- low-density a-InGaZnO4 (ρ = 5.53 g/cm³), In atom (bonded to 6 O; 3.66 Å from the defect) at interstitial H (charge -1; as H on metal; nearest metals Ga at 1.6 Å, Zn at 2.0 Å, Ga at 2.6 Å, Zn at 3.1 Å and In at 3.2 Å): r2SCAN meta-GGA (remark: not checked against measurements; a learned potential made the glass; usually not the lowest form at this charge; without the cell's charged background, about 0.2 eV higher per unit of positive charge; with the core hole its sign may differ) In 1s BE shift (initial state only) vs. mean In BE of the defect-free film -0.01 eV, In 1s BE shift (initial state only, same atom, defective minus pristine) 0.01 eV